Simulation summary

## LaBi (space group Pm-3m)
DFT-PBEsol results
density of states within about 0.2 eV of the Fermi level: 1.009 states/eV per atom
mean Fermi velocity: 3.459 10⁵ m/s

## Cr8Os (space group I4/mmm)
DFT-r2SCAN results
density of states within about 0.2 eV of the Fermi level: 0.864 states/eV per atom

## rock-salt SnAs (space group Fm-3m)
SCAN+rVV10 results
density of states within about 0.2 eV of the Fermi level: 0.297 states/eV per atom
mean Fermi velocity: 15.84 10⁵ m/s

## B2 RuAl (space group Pm-3m)
HISS results
density of states within about 0.2 eV of the Fermi level: 0.550 states/eV per atom
mean Fermi velocity: 7.211 10⁵ m/s

## rock-salt HgSe (space group Fm-3m), at 4.5 GPa
HSE12s results
density of states within about 0.2 eV of the Fermi level: 0.367 states/eV per atom
mean Fermi velocity: 6.933 10⁵ m/s

## CaHgGa6 (space group P4/mmm), at 5 GPa
DFT-HSE06 results
density of states within about 0.2 eV of the Fermi level: 0.193 states/eV per atom

## Mg2CdY3Cu3 (space group Amm2), -1.5% biaxial strain in the (001) plane
HISS results
density of states within about 0.2 eV of the Fermi level: 0.606 states/eV per atom
energy relative to the unstrained cell: 3.261 meV/atom
mean in-plane stress, positive in tension: -1.568 GPa

## CsCl-type CdO
M06-SX results
density of states within about 0.2 eV of the Fermi level: 0.046 states/eV per atom

## CaMg3La2Pt4 (space group C222)
N12 results
density of states within about 0.2 eV of the Fermi level: 0.526 states/eV per atom

## CdIn5Zn2 (space group I4/mmm)
DFT-PBEsol results
remark: doubtful
density of states within about 0.2 eV of the Fermi level: 0.451 states/eV per atom

## Ti2Cu3 (space group I4/mmm), +1.5% shear strain between [001] and [100]
DFT-HSE06 results
density of states within about 0.2 eV of the Fermi level: 0.407 states/eV per atom
spin polarisation near the Fermi level: -13.68 %
largest spin moment on one atom: 0.614 μB

## MgHf4N5 (space group Immm), on the lattice of MgTi4N5
MS-PBEl results
density of states within about 0.2 eV of the Fermi level: 0.176 states/eV per atom

## Sc3CuAu (space group P2/m)
DFT-HSE06 results
density of states within about 0.2 eV of the Fermi level: 0.548 states/eV per atom

## Heusler FeCo2Ge (space group Fm-3m), -1% biaxial strain in the (001) plane
mBEEF results
density of states within about 0.2 eV of the Fermi level: 0.180 states/eV per atom
mean Fermi velocity: 8.485 10⁵ m/s
spin polarisation near the Fermi level: 66.27 %
largest spin moment on one atom: 3.079 μB
energy relative to the unstrained cell: 1.556 meV/atom
mean in-plane stress, positive in tension: -2.481 GPa

## ScTiPd6 (space group P4/mmm), -1% biaxial strain in the (001) plane
DFT-r2SCAN results
remark: doubtful
density of states within about 0.2 eV of the Fermi level: 0.473 states/eV per atom

## TiNbSi2As2 (space group P4mm)
DFT-r2SCAN results
density of states within about 0.2 eV of the Fermi level: 0.293 states/eV per atom
shear modulus (Hill average): 105.5 GPa
Young's modulus (Hill average): 255.4 GPa
elastic constant C11: 281.0 GPa
elastic constant C12: 85.71 GPa
elastic constant C13: 71.22 GPa

## 1T''-VTe2 (space group C2/m), +5.4% shear strain between [100] and [010]
r²SCAN+D3(BJ) results
density of states within about 0.2 eV of the Fermi level: 0.501 states/eV per atom
energy relative to the unstrained cell: 7.073 meV/atom
shear stress: 1.698 GPa

## MoSi2-type Ti2Pd (space group I4/mmm), +0.5% uniaxial strain along [001]
DFT-r2SCAN results
density of states within about 0.2 eV of the Fermi level: 0.598 states/eV per atom
mean Fermi velocity: 4.462 10⁵ m/s
energy relative to the unstrained cell: 0.100 meV/atom
uniaxial stress, positive in tension: 0.413 GPa

## RuCoNiSi6 (space group Imm2)
r²SCAN+rVV10 results
density of states within about 0.2 eV of the Fermi level: 0.310 states/eV per atom

## MnP-type MoAs (space group Pnma), -1% biaxial strain in the (001) plane
DFT-r2SCAN results
density of states within about 0.2 eV of the Fermi level: 0.526 states/eV per atom
energy relative to the unstrained cell: 2.436 meV/atom
mean in-plane stress, positive in tension: -2.576 GPa

## Mn2Co4AlGe (space group P4/mmm)
DFT-r2SCAN results
density of states within about 0.2 eV of the Fermi level: 0.438 states/eV per atom
spin polarisation near the Fermi level: 61.31 %
largest spin moment on one atom: 3.105 μB

## TiSe2 (space group R-3m), +1.6% biaxial strain in the (0001) plane
rev-vdW-DF2 results
remark: doubtful: the average over energy may be far from the value at the Fermi level itself, and can even change the other way
density of states within about 0.2 eV of the Fermi level: 0.297 states/eV per atom

## RuCo7 (space group Pmmm)
DFT-r2SCAN results
density of states within about 0.2 eV of the Fermi level: 0.700 states/eV per atom
spin polarisation near the Fermi level: -44.98 %
largest spin moment on one atom: 1.978 μB

## Zr3Te2 (space group I4/mmm)
rev-vdW-DF2 results
density of states within about 0.2 eV of the Fermi level: 0.624 states/eV per atom
shear modulus (Hill average): 37.81 GPa
Young's modulus (Hill average): 91.12 GPa
elastic constant C11: 136.2 GPa
elastic constant C12: 70.03 GPa
elastic constant C13: 20.80 GPa